Compound	Space group	System	Theory	Remark	Substitutional energy [eV]
Au1 In1 Se3 Sn1	Cmcm	Bi substitutional on Sn, 1/6 substitution	HSE	doubtful: it includes the strain energy of another functional's geometry	1.14
Ca2 In1 Zn7	C222	Cu substitutional on Zn (site 3 of 5), 1/21 substitution	GGA-PBEsol	-	0.29
monoclinic YNbO4	-	Co substitutional on Nb, 1/4 substitution	r2SCAN+rVV10	-	9.12
rock-salt MgO	-	Cr substitutional on Mg, 1/27 substitution	GGA-PBEsol	-	3.72
Au2 Ba1 Mg2	I4/mmm	Li substitutional on Au, 1/10 substitution	OFR2	doubtful: it includes the strain energy of another functional's geometry	1.50
In1 Se3 Y4	I4/mmm	S substitutional on Se (site 2 of 2), 1/15 substitution	HSE	-	-0.21
Cs2Te3	Immm	Sb substituting for Te (4-fold site), 1 in 21	LDA	doubtful: it includes the strain energy of another functional's geometry	1.42
Al4 As1 Ga2 Sb5	P3m1	Si substitutional on Al (site 2 of 4), 1/16 substitution	SevenNet-l3i5 (machine-learned potential)	-	0.85